Computed values

Calculations on the S_O–C_O complex in monoclinic hafnium(IV) oxide (defect charge -2, O_4c and O_3c sites, C1 point symmetry) with r2SCAN yield a mean distance from C to 4 Hf neighbours (for the defect's C) of 2.121 Å and a net spin moment of 0 μB.